Computed values

Task: estimate the r²SCAN result for YMg8Cu4(210) (#139).
Answer: E_surf 1.1 J m⁻²

Q: What does r2SCAN+rVV10 give for Y5Zn2Bi (#140)?
A: The K0 is 60 GPa.